(101) surface of α-cristobalite SiO2 with 4.9 Q³ silanols per nm², reaction O-AlMe2* + H2O2 → O-AlMe(OOH)* + CH4 (co-reactant's ligand exchange; following O-H* + AlMe3 → O-AlMe2* + CH4; the grafted Al is bonded to one O and one OH of the surface), simulation box cross-sectional area: 1.63 nm2; r²SCAN+rVV10 (remark: not checked against measurements; includes a rearrangement after desorption); energy cost of releasing the product molecule from the surface into the gas phase: -0.18 eV